Task: estimate the DFT-r2SCAN result for CsInBr3 (Imm2, No. 44) (-1.5% biaxial strain in the (001) plane).
Answer: longest Cs bond length in the first coordination shell 3.874 Å and strain perpendicular to the (001) plane 0.773 %

Q: What does DFT-HSE06 give for Cs3CuF6 (P-1, No. 2) (at 2 GPa)?
A: The longest Cs bond length in the first coordination shell is 3.311 Å and the volume change is -5.367 %.

Task: estimate the DFT-r2SCAN result for CsBeBrCl2 (Cc, No. 9) (-1.2% uniaxial strain along [100]).
Answer: longest Cs bond length in the first coordination shell 3.664 Å and average transverse strain 0.156 %

Q: What does DFT-r2SCAN give for ordered Cs0.75Rb0.25Br (Cmmm, No. 65) (+3% uniaxial strain along [001])?
A: The longest Cs bond length in the first coordination shell is 3.698 Å and the average transverse strain is -1.100 %.

Q: What does DFT-r2SCAN give for CsRbNa2Ti2O6 (Amm2, No. 38)?
A: The longest Cs bond length in the first coordination shell is 3.696 Å.

Q: What does DFT-r2SCAN give for CsBiN (C2/m, No. 12) (-1% biaxial strain in the (010) plane)?
A: The longest Cs bond length in the first coordination shell is 3.255 Å and the strain perpendicular to the (010) plane is 0.809 %.

Q: What does DFT-HSE06 give for black orthorhombic cesium lead iodide?
A: The longest Cs bond length in the first coordination shell is 4.469 Å.

Q: What does DFT-r2SCAN give for CsKSb2SSe3 (P1, No. 1) (-0.75% biaxial strain in the (001) plane)?
A: The longest Cs bond length in the first coordination shell is 3.685 Å and the strain perpendicular to the (001) plane is 0.308 %.

Task: estimate the DFT-HSE06 result for Cs3RbAs4H4 (P1, No. 1) (at 1 GPa).
Answer: longest Cs bond length in the first coordination shell 3.084 Å and volume change -9.291 %

Task: estimate the DFT-r2SCAN result for Cs5H3F2 (C2/m) (+1.2% biaxial strain in the (001) plane).
Answer: longest Cs bond length in the first coordination shell 3.175 Å and strain perpendicular to the (001) plane -0.836 %

Task: estimate the DFT-HSE06 result for Cs2Cd2SPo2 (C2/m, No. 12) (+3% uniaxial strain along [001]).
Answer: longest Cs bond length in the first coordination shell 3.456 Å and average transverse strain -0.720 %

Task: estimate the DFT-r2SCAN result for CsRbLi2I4 (Imm2, No. 44) (-2% biaxial strain in the (100) plane).
Answer: longest Cs bond length in the first coordination shell 4.789 Å and strain perpendicular to the (100) plane 1.594 %